When β-Ga2O3 (C2/m) with Mn on 8.33% of the Ga sites (3.2×10²¹ cm⁻³) (periodic array of neutral dopants, site beside 6 O, at the undoped r2SCAN lattice, site symmetry m, no spin-orbit coupling) is calculated with TASK on r2SCAN geometries (remark: not checked against measurements; another form is close in energy, and other methods may prefer it), the mean energy of the majority-spin Mn d level in the valence band relative to the VBM is -0.20 eV, the bottom of the majority-spin Mn d level in the valence band (above the valence band edge) is -0.91 eV, the upper edge of the Mn d states within the valence band in the majority-spin channel, referred to the VBM is 0.13 eV, the occupation of the majority-spin Mn d level in the valence band is 100 % and the share on Mn of the majority-spin Mn d level in the valence band is 31 %.